{"formula": "MgTa2O6", "sg": "P42/mnm", "xc": "PBE", "net magnetic moment μ [μ_B/atom]": 0.00}
{"formula": "Pu₃Rh₉Pb₂B₄", "sg": "P6/mmm", "xc": "PBE", "net magnetic moment μ [μ_B/atom]": 0.88}
{"formula": "TcGa₂Ge", "sg": "Pmn2₁", "xc": "r²SCAN", "net magnetic moment μ [μ_B/atom]": 0.00}
{"formula": "LaNiBi", "sg": "F4̄3m", "xc": "r²SCAN", "net magnetic moment μ [μ_B/atom]": 0.00}